Computed values

HSE06+D3 predicts that monoclinic ScSeF (space group C2/m) (biaxially strained by +0.75% in the (001) plane) has a longest center-to-vertex distance in the F coordination polyhedron of 2.186 Å and a lattice strain Δd/d_0 of the (001) planes of -0.720 %.
HSE06 hybrid DFT predicts that NaLi2MoF6 (space group R-3) (+3% uniaxial strain along [0001], other dimensions held) (remark: doubtful: two programs disagree under PBEsol) has a longest center-to-vertex distance in the F coordination polyhedron of 2.497 Å.
r2SCAN meta-GGA gives orthorhombic Ca3SnF2 (space group Cmcm) (biaxially strained by +0.8% in the (001) plane) a longest center-to-vertex distance in the F coordination polyhedron of 2.305 Å and a lattice strain Δd/d_0 of the (001) planes of -0.486 %.
r2SCAN meta-GGA predicts that triclinic K3ZnF6 (space group P-1) (biaxially strained by +3% in the (001) plane) has a longest center-to-vertex distance in the F coordination polyhedron of 1.956 Å and a lattice strain Δd/d_0 of the (001) planes of -5.261 %.
HSE06 hybrid DFT gives orthorhombic MnAlF5 (space group Immm) (biaxially strained by +0.8% in the (100) plane) a longest center-to-vertex distance in the F coordination polyhedron of 2.039 Å and a lattice strain Δd/d_0 of the (100) planes of -0.376 %.
HSE06+D3 gives monoclinic C2F4 (tetrafluoroethene) (space group P21/c) (under 2 GPa) a longest center-to-vertex distance in the F coordination polyhedron of 1.316 Å and a ΔV/V_0 of -11.60 %.
r2SCAN+D3(BJ) predicts that SbNS2F6 (space group C2/m) (at 1 GPa) has a longest center-to-vertex distance in the F coordination polyhedron of 1.894 Å and a ΔV/V_0 of -5.057 %.
HSE06 hybrid DFT predicts that monoclinic TlSbF4 (space group C2) (biaxially strained by -1% in the (001) plane) has a longest center-to-vertex distance in the F coordination polyhedron of 2.076 Å.
r2SCAN+D3(BJ) predicts that triclinic MgBiSbF12 (space group P1) (biaxially strained by +1.5% in the (001) plane) has a longest center-to-vertex distance in the F coordination polyhedron of 2.070 Å and a lattice strain Δd/d_0 of the (001) planes of -1.009 %.
r2SCAN+D3(BJ) predicts that SeOF2 (space group Pca21) (at 4 GPa) has a longest center-to-vertex distance in the F coordination polyhedron of 1.752 Å and a ΔV/V_0 of -14.62 %.
HSE06 hybrid DFT predicts that orthorhombic Ca2PF (space group Pmmn) has a longest center-to-vertex distance in the F coordination polyhedron of 2.447 Å.
r2SCAN meta-GGA gives Ca2HgF6 (space group Immm) (-2.4% biaxial strain in the (001) plane) a longest center-to-vertex distance in the F coordination polyhedron of 2.787 Å and a lattice strain Δd/d_0 of the (001) planes of 2.558 %.